DFT results

| Crystal | Symmetry | Functional | Result |
|---|---|---|---|
| Ir2Ni4Sr3 | #12 | DFT (r2SCAN) | Drude plasma frequency 2.26 eV; RMS Fermi velocity 2.71 ×10⁵ m/s; ρ0λ product 31.5 ×10⁻¹⁶ Ω m²; lowest Drude plasma frequency 0.77 eV; max. plasma freq. 3.57 eV; ρ0λ along the best axis 13.5 ×10⁻¹⁶ Ω m² |
| HfCu2Ge | #63 | DFT (r2SCAN) | Drude plasma frequency 3.43 eV; RMS Fermi velocity 4.58 ×10⁵ m/s; ρ0λ product 21.1 ×10⁻¹⁶ Ω m²; lowest Drude plasma frequency 2.93 eV; max. plasma freq. 3.84 eV; ρ0λ along the best axis 17.8 ×10⁻¹⁶ Ω m² |
| Ru3GdB2 | #191 | DFT (r2SCAN) | Drude plasma frequency 4.48 eV; RMS Fermi velocity 4.01 ×10⁵ m/s; ρ0λ product 11.0 ×10⁻¹⁶ Ω m²; lowest Drude plasma frequency 3.87 eV; max. plasma freq. 5.51 eV; ρ0λ along the best axis 8.45 ×10⁻¹⁶ Ω m² |
| Ga8Ni3Sr3 | #71 | DFT (r2SCAN) | Drude plasma frequency 3.32 eV; RMS Fermi velocity 5.43 ×10⁵ m/s; ρ0λ product 25.6 ×10⁻¹⁶ Ω m²; lowest Drude plasma frequency 2.98 eV; max. plasma freq. 3.81 eV; ρ0λ along the best axis 18.1 ×10⁻¹⁶ Ω m² |
| YRuIrSi2 | I-4m2 | DFT (r2SCAN) | Drude plasma frequency 4.99 eV; RMS Fermi velocity 7.21 ×10⁵ m/s; ρ0λ product 14.4 ×10⁻¹⁶ Ω m²; lowest Drude plasma frequency 4.29 eV; max. plasma freq. 6.16 eV; ρ0λ along the best axis 9.58 ×10⁻¹⁶ Ω m² |
| In2Ba6O | #14 | DFT (r2SCAN) | Drude plasma frequency 1.78 eV; RMS Fermi velocity 2.43 ×10⁵ m/s; ρ0λ product 41.1 ×10⁻¹⁶ Ω m²; lowest Drude plasma frequency 1.71 eV; max. plasma freq. 1.82 eV; ρ0λ along the best axis 38.8 ×10⁻¹⁶ Ω m² |
| InIrHo4 | #216 | DFT (r2SCAN) | Drude plasma frequency 1.27 eV; RMS Fermi velocity 1.62 ×10⁵ m/s; ρ0λ product 55.2 ×10⁻¹⁶ Ω m² |
| Al4PtLa | #63 | DFT (r2SCAN) | Drude plasma frequency 4.26 eV; RMS Fermi velocity 6.37 ×10⁵ m/s; ρ0λ product 18.7 ×10⁻¹⁶ Ω m²; lowest Drude plasma frequency 2.99 eV; max. plasma freq. 4.77 eV; ρ0λ along the best axis 14.2 ×10⁻¹⁶ Ω m² |
| Sn4Cu4Ho3 | #71 | DFT (r2SCAN) | Drude plasma frequency 3.17 eV; RMS Fermi velocity 6.40 ×10⁵ m/s; ρ0λ product 33.4 ×10⁻¹⁶ Ω m²; lowest Drude plasma frequency 2.52 eV; max. plasma freq. 3.85 eV; ρ0λ along the best axis 24.1 ×10⁻¹⁶ Ω m² |
| Mg6La5Ca | #65 | DFT (r2SCAN) | Drude plasma frequency 2.24 eV; RMS Fermi velocity 2.47 ×10⁵ m/s; ρ0λ product 26.5 ×10⁻¹⁶ Ω m²; lowest Drude plasma frequency 2.09 eV; max. plasma freq. 2.31 eV; ρ0λ along the best axis 23.3 ×10⁻¹⁶ Ω m² |
| Ba6RhPdAg2 | P21/c | DFT (r2SCAN) | Drude plasma frequency 1.69 eV; RMS Fermi velocity 2.40 ×10⁵ m/s; ρ0λ product 44.2 ×10⁻¹⁶ Ω m²; lowest Drude plasma frequency 1.45 eV; max. plasma freq. 1.93 eV; ρ0λ along the best axis 33.6 ×10⁻¹⁶ Ω m² |
| ZnBaSi | #47 | DFT (r2SCAN) | Drude plasma frequency 2.17 eV; RMS Fermi velocity 3.76 ×10⁵ m/s; ρ0λ product 41.9 ×10⁻¹⁶ Ω m²; lowest Drude plasma frequency 1.74 eV; max. plasma freq. 2.73 eV; ρ0λ along the best axis 28.8 ×10⁻¹⁶ Ω m² |